BaMg2Ag4Zn (R-3m), (11-20) surface, 4.6 Å film by HSE06 (remark: doubtful) => density of states within about 0.2 eV of the Fermi level 0.255 states/eV per atom
trigonal HfTi₃As₂P₂ (P3m1, trigonal) by HSE06 => density of states within about 0.2 eV of the Fermi level 0.249 states/eV per atom
hexagonal RhCo₃ (P6₃/mmc, hexagonal) by PBEsol+SOC => density of states within about 0.2 eV of the Fermi level 1.160 states/eV per atom, largest spin moment on one atom 1.671 μB, largest orbital moment on one atom, in size 0.078 μB
CaLa2Ru (C2/m), (100) surface, 6.3 Å film by PBEsol => density of states within about 0.2 eV of the Fermi level 0.812 states/eV per atom
Ni3Sn-type Ti₃In by LDA => density of states within about 0.2 eV of the Fermi level 0.987 states/eV per atom
Rh2Pt3 (I4/mmm) by HSE03 => density of states within about 0.2 eV of the Fermi level 1.350 states/eV per atom
orthorhombic Cr₃C₂ (chrome carbide) (Cmcm, orthorhombic), (110) slab, film thickness 8.0 Å by r2SCAN => density of states within about 0.2 eV of the Fermi level 0.888 states/eV per atom
Ta3Au (P4/mmm), (110) surface, 7.1 Å film by PBEsol => density of states within about 0.2 eV of the Fermi level 1.045 states/eV per atom
ScZrPSe (R3m), (11-20) surface, 9.2 Å film by r2SCAN => density of states within about 0.2 eV of the Fermi level 0.569 states/eV per atom
orthorhombic Ru₃PtNi₂ (Pmma, orthorhombic), (100) slab, film thickness 7.4 Å by HSE06 => density of states within about 0.2 eV of the Fermi level 0.851 states/eV per atom
monoclinic Hf₅Zr₂N₂ (C2/m, monoclinic), (010) slab, film thickness 6.6 Å by r2SCAN => density of states within about 0.2 eV of the Fermi level 0.813 states/eV per atom
tetragonal AuAg₂S₂ (I4/mmm, tetragonal) by r²SCAN+SOC => density of states within about 0.2 eV of the Fermi level 0.208 states/eV per atom
Co5Pd2 (C2/m) by r²SCAN-L => density of states within about 0.2 eV of the Fermi level 1.024 states/eV per atom, spin polarisation near the Fermi level -73.16 %, largest spin moment on one atom 1.889 μB
La3B4 (Immm) by HISS => density of states within about 0.2 eV of the Fermi level 0.514 states/eV per atom
Sc3Zn2In (P4/mmm) by HSE06 => density of states within about 0.2 eV of the Fermi level 0.450 states/eV per atom
CrRu5Al4 (P4/mmm) by GAM => density of states within about 0.2 eV of the Fermi level 0.775 states/eV per atom, spin polarisation near the Fermi level 20.40 %, largest spin moment on one atom 1.881 μB
monoclinic Ba₂CoN₂ (C2/m, monoclinic) by PBEsol => density of states within about 0.2 eV of the Fermi level 0.476 states/eV per atom, spin polarisation near the Fermi level -59.77 %, shear modulus (Hill average) 19.75 GPa, Young's modulus (Hill average) 51.49 GPa, largest spin moment on one atom 0.787 μB, Poisson's ratio (Hill average) 0.303
PdSe₂ (palladium diselenide), thin (11-20)-oriented layer, ~8 Å thick, outermost Pd replaced by Pt by PBEsol => density of states within about 0.2 eV of the Fermi level 0.666 states/eV per atom
tetragonal Co₂Ge (dicobalt germanide) (P4/nmm, tetragonal), (001) slab, film thickness 5.8 Å by rev-vdW-DF2 => density of states within about 0.2 eV of the Fermi level 0.979 states/eV per atom, spin polarisation near the Fermi level -61.67 %, largest spin moment on one atom 1.201 μB
orthorhombic MoCoNi₂Si₅ (Imm2, orthorhombic), (100) slab, film thickness 3.8 Å by PBEsol => density of states within about 0.2 eV of the Fermi level 0.765 states/eV per atom
monoclinic Ca₃Ir₂B (C2/c, monoclinic), (100) slab, film thickness 4.5 Å by r2SCAN => density of states within about 0.2 eV of the Fermi level 0.431 states/eV per atom
monoclinic CoCrP₂ (P2₁/m, monoclinic), (001) slab, film thickness 5.8 Å by r²SCAN+SOC => density of states within about 0.2 eV of the Fermi level 0.437 states/eV per atom, largest spin moment on one atom 2.759 μB, largest orbital moment on one atom, in size 0.025 μB
tetragonal HfCo₄Ge₆ (I-42m, tetragonal), (001) slab, film thickness 12.8 Å by GAM => density of states within about 0.2 eV of the Fermi level 0.486 states/eV per atom
Rb4Hg2O (C2/m), (010) surface, 10.6 Å film by r2SCAN => density of states within about 0.2 eV of the Fermi level 0.527 states/eV per atom
hexagonal Sc₄GaAlN₂ (P-6m2, hexagonal), (11-20) slab, film thickness 4.8 Å by HSE06 => density of states within about 0.2 eV of the Fermi level 0.340 states/eV per atom
rhombohedral MgLaPdAg (R3m, rhombohedral), (11-20) slab, film thickness 9.3 Å by PBEsol => density of states within about 0.2 eV of the Fermi level 0.615 states/eV per atom
tetragonal IrAu₂Zn₅ (I4/mmm, tetragonal) by PBEsol => density of states within about 0.2 eV of the Fermi level 0.271 states/eV per atom, shear modulus (Hill average) 49.05 GPa, Young's modulus (Hill average) 133.2 GPa, elastic constant C11 216.9 GPa, elastic constant C12 111.5 GPa, elastic constant C13 140.0 GPa
Sc2N (P63mc) by r2SCAN => density of states within about 0.2 eV of the Fermi level 0.704 states/eV per atom
hexagonal MgZr₆Bi₂ (P-62m, hexagonal), (10-10) slab, film thickness 20.2 Å by PBEsol => density of states within about 0.2 eV of the Fermi level 0.939 states/eV per atom
monoclinic Ni₂Cu (C2/c, monoclinic), (001) slab, film thickness 8.1 Å by PBEsol => density of states within about 0.2 eV of the Fermi level 1.649 states/eV per atom, spin polarisation near the Fermi level -77.29 %, largest spin moment on one atom 0.548 μB
monoclinic CsPdTe (C2/m, monoclinic) by vdW-DF3-opt1 => density of states within about 0.2 eV of the Fermi level 0.363 states/eV per atom
tetragonal Ti₈Zn (I4/mmm, tetragonal) by WC => density of states within about 0.2 eV of the Fermi level 1.316 states/eV per atom